Calculations on thermal Ir ALD on Ir(211) using CpIr(CO)2 followed by HCOOH (doses: 10 Pa for 2 s then 100 Pa for 10 s, with 5 s purges) with a mean-field microkinetic model on optB88-vdW//rev-vdW-DF2 (worse than guessing on published processes) (remark: this model missed its lab check; every site acts as a step edge in the model; the precursor already loosens a ligand as it lands; the model has no sink for the precursor's carbon, so any that stays limits growth; no growth of Ir, with solid C favoured; that may be false, as this functional puts deposition too far uphill; not yet steady) yield a net Ir GPC at 100 °C of 0.095 atoms/nm².